Computed values

a-InGaZnO4 (cooling rate 270 K/ps), In atom (bonded to 6 O; 2.77 Å from the defect) at interstitial H (charge +1; as a hydroxyl; nearest metals Ga at 2.3 Å, Ga at 2.7 Å, Zn at 2.7 Å, In at 2.8 Å and Zn at 3.0 Å); r²SCAN (remark: such values missed their lab check, which had only other elements; a learned potential made the glass); indium-115 quadrupolar coupling C_Q: -201 MHz; EFG tensor asymmetry: 0.34